Calculated properties

Formula & Symmetry & Case & Method & Remark & Total magnetic moment per atom [μ_B/atom] \\
\hline
orthorhombic Ru4Co2Ge2Si & Amm2 & - & HISS & - & 0.76 \\
rhombohedral manganese mercury selenide (MnHgSe2) & R-3m & - & r2SCAN & - & 0.75 \\
Mn3B4 & Immm & (100) surface, 5.8 Å film & r2SCAN & - & 1.26 \\
(110)-oriented tetragonal Fe-Rh-Co compound Fe3RhCo2 surface & P4/mmm & 6.0 Å film & HSE06 & - & 2.41 \\
(100)-oriented tetragonal Sr-Co-Ga compound SrCo2Ga2 surface & P4/nmm & 10.4 Å film & optB88-vdW & - & 0.11 \\
FePt2Ga & I4/mmm & (100) surface, 7.8 Å film & PBEsol & - & 0.85 \\
monoclinic magnesium vanadium iodide (MgVI4) & P2/m & - & r2SCAN+D3(BJ) & - & 0.50 \\
Ru2Co5 & R-3m & (0001) surface, 14.2 Å film & r2SCAN & - & 1.50 \\
(110)-oriented tetragonal Hf-Mn-Fe compound Hf4MnFe3 surface & P4/mmm & 6.6 Å film & r2SCAN & - & 0.71 \\
LaCuCoP2 & I-4m2 & (100) surface, 5.9 Å film & r2SCAN & - & 0.14 \\
HfVS2Se2 & Pm & sheet, 1 layer & vdW-DF2 & - & 0.18 \\
Ca-Ni-Al compound CaNiAl & - & (010)-oriented film, about 8 Å thick (on the ordered crystal's own axes), with Co for the outermost Ni & PBEsol & - & 0.11 \\
Fe-Ir compound Fe3Ir & - & (100)-oriented film, about 8 Å thick ({0001} on the underlying hexagonal axes), with Ru for the outermost Fe & HSE06 & - & 1.10 \\
AgSnMnTe3 & - & (001) film, about 9 Å thick (on the ordered crystal's own axes), with Se for the outermost Te & HSE06 & - & 0.67 \\
Rb4IrO4 & C2/m & (010) surface, 12.9 Å film & LDA & - & 0.32 \\
(0001)-oriented rhombohedral Ti-Pd-Sn compound Ti2Pd2Sn surface & R-3m & 9.5 Å film & PBEsol & - & 0.00 \\
YMn3Al2Ga2O12 & C2/m & - & r2SCAN & not the ground state & 0.60 \\
(10-11)-oriented rhombohedral Pd-Ni compound Pd2Ni3 surface & R-3m & 4.5 Å film & r2SCAN+rVV10 & - & 0.64 \\
orthorhombic Al2CoTeO8 & Cmmm & - & HSE12s & - & 0.08 \\
CsCl-type MnNi & - & - & LDA & - & 2.14 \\
rhombohedral Sr-Ni compound SrNi3 & R-3m & - & r2SCAN & - & 0.25 \\
orthorhombic Fe-Co-Pt compound Fe5CoPt4 & Pmmm & - & r2SCAN & - & 1.91 \\
FePt8 & - & (100) film, about 8 Å thick ({110} on the underlying cubic axes), with Pd for the outermost Pt & r2SCAN & - & 0.68 \\
(11-20)-oriented rhombohedral Co-Pt-Pd compound CoPt2Pd surface & R-3m & 6.8 Å film & PBEsol & - & 0.75 \\
rhombohedral barium cobalt fluoride (BaCoF6) & R-3m & (11-20) surface plane, 7.3 Å film & r2SCAN+rVV10 & - & 0.62 \\
monoclinic PtNiMn2S4O16 & C2/m & - & TASK & - & 0.42 \\
Rb2TiF5 & Immm & (010) surface, 12.6 Å film & optB88-vdW & - & 0.12 \\
(11-20)-oriented trigonal Co-Ni-Cu compound Co2NiCu3 surface & P3m1 & 6.2 Å film & r2SCAN & - & 0.74 \\
(001)-oriented orthorhombic Mn-Co-Ni compound Mn6Co5Ni surface & Immm & 18.0 Å film & BEEF-vdW & - & 2.23 \\
(100)-oriented tetragonal Fe-Pd-Ni compound FePdNi surface & I4mm & 5.2 Å film & HSE06 & - & 1.49 \\
tetragonal Zr-Mn-Pt compound ZrMnPt2 & I-4m2 & - & r2SCAN & - & 0.95 \\
Mn3Co2 & C2/c & (001) surface, 8.7 Å film & PBEsol & doubtful & 0.81 \\